First-principles data

r²SCAN run on Na2ReO4 (space group I4/mmm, No. 139) finished: bulk modulus = 109 GPa
r²SCAN+U run on Cs3TiMo2(SO4)6 (space group P-1) finished: bulk modulus = 27 GPa
r²SCAN run on TiTa5C2N (space group Cm, No. 8) finished: bulk modulus = 264 GPa
r²SCAN run on CoNi4Sb4Te (space group Cmcm) finished: bulk modulus = 111 GPa
r²SCAN+rVV10 run on LiGaO2 (space group Pnma, No. 62) finished: bulk modulus = 168 GPa
r²SCAN+rVV10 run on Lu2HfSnS6 (space group R3, No. 146) finished: bulk modulus = 75 GPa
r²SCAN+rVV10 run on KIrTe3 (space group P21/m, No. 11) finished: bulk modulus = 38 GPa
r²SCAN run on Co2Rh2Ga3Al (space group Pn-3m, No. 224) finished: bulk modulus = 188 GPa
r²SCAN run on Ti2TaAu2C2 (space group R-3m, No. 166) finished: bulk modulus = 188 GPa
r²SCAN run on CsTh6Al7Ge2Si9 (space group P-6m2) finished: bulk modulus = 80 GPa
r²SCAN run on Mg2OSe (space group Pmmn, No. 59) finished: bulk modulus = 90 GPa
r²SCAN run on Hf9Ga2C6 (space group P-31m, No. 162) finished: bulk modulus = 143 GPa